WAlO4 [C2/m], Zn_{Al}, 1 in 8
functional: r2SCAN
lattice parameter along the a axis: 9.139 Å
b lattice parameter: 5.767 Å
c: 4.574 Å
doped-site bond distance d_avg, averaged over the 6 nearest neighbours: 2.049 Å
lattice volume change on a per-atom basis: 1.404 %

SnPt3S4Se4 [P-3m1], Cl_{Se} (next to 3 Pt), 25% Cl
functional: r²SCAN+D3(BJ)
lattice parameter along the a axis: 3.647 Å
c: 21.75 Å
doped-site bond distance d_avg, averaged over the 3 nearest neighbours: 2.650 Å
lattice volume change on a per-atom basis: -0.032 %

Mg6RhAg [C2/m], Zn_{Mg} (13-fold site), 1 in 24
functional: r2SCAN
lattice parameter along the a axis: 6.472 Å
b lattice parameter: 6.501 Å
c: 7.896 Å
doped-site bond distance d_avg, averaged over the 13 nearest neighbours: 2.984 Å
lattice volume change on a per-atom basis: -1.229 %

BaMnRhP2 [I-4m2], Co_{Mn}, 1 in 5
functional: r2SCAN
lattice parameter along the a axis: 3.919 Å
c: 12.46 Å
doped-site bond distance d_avg, averaged over the 4 nearest neighbours: 2.319 Å
lattice volume change on a per-atom basis: -0.225 %